Simulation summary

r2SCAN+rVV10 gives a polar Pca2_1 ZrO$_{2}$(001) slab between the V faces of two VN(111) electrodes shorted together (8 cation planes thick, rock-salt VN strained to fit the film, abrupt single-domain model, polarization counted from cubic fluorite, at the interface that the polarization points away from) (remark: not checked against measurements; the electrode is strained by up to 5.0%) a distance between the film's outermost cation plane and the first electrode plane of 2.76 Å, a vertical buckling in the electrode's terminating layer at the interface of 0.20 Å, a Bader charge per unit area of the electrode half nearer the interface of 4.58 e/nm², an average net Bader charge of the outermost O in the film of -1.35 e and a max. height of film O above the film's terminating cation layer of 1.73 Å.
optB88-vdW//r2SCAN+rVV10 predicts that the reaction [C6H17N2Si]* + Ru(tmm)(CO)3 → [C6H17N2Si]Ru(tmm)(CO)2* + CO (Ru(tmm)(CO)3 = tricarbonyl(trimethylenemethane)ruthenium) at a full inhibitor layer of bis(dimethylamino)dimethylsilane (bound by SiMe2(NMe2)2 → SiC6H17N2* + ½ H2; 2.0 per nm²) on bare Mo(110) slab (1.54 nm² supercell) (remark: not checked against measurements; from a constrained structure, not a true saddle; the true top may be higher) has an E$_{TS}$ relative to the separated reactants of 1.36 eV and an activation barrier from the adsorbed state of 1.96 eV.
HSE06 on r2SCAN geometries predicts that an O atom (bonded to 2 In and 2 Zn at 1.98 to 2.18 Å) in a-InGaZnO$_{4}$ (cooling rate 270 K/ps) (melt-quench model no. 7, without defects) (remark: such values missed their lab check; a learned potential made the glass) has a ¹⁷O QCC (C_Q) of 1.96 MHz.
PBE0-D3(BJ) predicts that gaseous [AgBr]2 has a magnitude of the dipole moment of 0.00 D, an E$_{HOMO}$ of -7.30 eV, a computed HOMO-LUMO energy gap of 4.86 eV, a zero-point energy (ZPE) of 4.5 kJ/mol, a molar entropy under standard conditions of pressure, 298 K of 374 J/(mol K) and a harmonic IR peak position of the most intense band of 192 cm-1.
DFT-r2SCAN predicts that an As dangling bond (backed by three Ga) near the interface of HfO2 on GaAs(110) (0.9 Å into the GaAs from interface 1, the upper (110) face of GaAs against HfO2) (remark: one site in one model; shallow levels aren't counted) has a q (E$_{VBM}$ ≤ E$_{F}$ ≤ E$_{CBM}$, GaAs) of -1 e.
PBE0-D3(BJ)//ωB97X-D3(BJ) predicts that the electron-induced loss of a singly charged bromine cation from gas-phase SiHFBr leaving neutral SiHF and 2 free electrons (remark: not checked against measurements) has a thermochemical onset at 0 K of 14.64 eV.
r2SCAN+rVV10 gives wurtzite AlN with Mg on 8.33% of the cation sites and Si on 8.33% of the cation sites ((0001) film at 0% biaxial strain, one quasi-random Al40Mg4Si4N48 cell) an ECN of Al of 3.9, a mean bond length at Al sites of 1.885 Å, an ECN of Mg of 4.0, a mean bond length at Mg sites of 2.024 Å, an ECN of Si of 3.9 and a mean bond length at Si sites of 1.780 Å.
r2SCAN+rVV10 gives monoclinic (P21/c) Hf0.5Zr0.5O2 with Ba on 6.25% of the cation sites and compensating vacancies on 3.12% of the O sites (clamped to the polar phase's (001) plane at -2% biaxial strain, in its own lowest orientation, one quasi-random Hf15Zr15Ba2O62 cell) an average Born effective charge of Ba of 2.90 e, an average Born effective charge of Hf of 5.17 e, an average Born effective charge of Zr of 5.22 e and an average Born effective charge of O of -2.61 e.
LAK gives h-ZrRuAs (r2SCAN-relaxed structure) a mean Fermi velocity v$_{F}$ of 2.67 ×10⁵ m/s.
DFT-r2SCAN predicts that migration of the He interstitial in CuAl$_{2}$ [#140] (rate-limiting transition state for 3D diffusion, He with 4 Al and 2 Cu neighbors) has a lower He vibrational frequency ħω normal to the jump path in a rigid host lattice of 48 meV and an energy ħω of the higher of the two He modes transverse to the diffusion path (frozen lattice) of 64 meV.
r2SCAN+rVV10 predicts that the reaction P=O + NH3 → P(NH2)-OH of one molecule with one P=O bond in phosphosilicate glass with one P to eight Si (modelled as Si32P4O74) (at one 1.45 Å bond picked as typical, with the attacked P bonded to 4 O, and the double bond's O to 1 P, before the molecule comes) (remark: the glass is a bond-switching model) has a Bader effective charge of the P being attacked of 3.77 e and a Bader charge on the O atom of the double bond of -1.47 e.
r2SCAN+rVV10 gives benzaldehyde adsorbed on bare Cu2O(111) (intact molecule, surface coverage 0.81 nm^-2) a total Bader charge summed over the adsorbate atoms, net of nuclear charge of -0.22 e and an adsorption-induced vacuum level shift of -0.69 eV.
optB88-vdW//rev-vdW-DF2 gives scission of surface-bound Ru(C$_{2}$H$_{5}$)(CO)$_{2}$ into surface-bound Ru(CO)$_{2}$ and C$_{2}$H$_{5}$ on Ru(0001) (remark: this method puts whole depositions too far uphill) a ΔE$_{rxn}$ (species adsorbed separately) of 0.16 eV.
DFT-r2SCAN predicts that Ge on N's site in wurtzite GaN [P63mc] (net spin 1 μB at charge +4 and 2 μB at charge +3, in a metastable form at charge +4) (remark: it has rearranged away from the named sites; one charge is never the lowest (negative U); the same atoms are lower as another defect; the spin is unsure; a lower electronic state was found; one charge would lose its carrier to a band; such values missed their lab check) has an E(q = +4, R$_{eq}$ of q = +3) − E(q = +4, R$_{eq}$ of q = +4) of 0.59 eV and an E(q = +3, R$_{eq}$ of q = +4) − E(q = +3, R$_{eq}$ of q = +3) of 1.79 eV.
CCSD(T)//ωB97X-D3(BJ) predicts that gaseous MoO2S (name: dioxosulfidomolybdenum) (remark: not checked against measurements) has a VIE of 9.82 eV, an adiabatic ionisation potential (AIP) of 9.55 eV, an EA_vert of 3.04 eV, an adiabatic EA of 3.38 eV and an E(neutral) − E(anion) at the anion's equilibrium geometry of 3.64 eV.
ωB97M-V//ωB97X-D3(BJ) gives the gas-phase dissociative electron attachment e⁻ + GaMe2(tBu) → GaMe(tBu) + CH3⁻ (remark: not checked against measurements) a thermochemical onset at 0 K of 3.14 eV.